Computed values

We ran r2SCAN on 12R-Cs₂NaAlF₆ and found that its highest polar longitudinal frequency is 636 cm-1.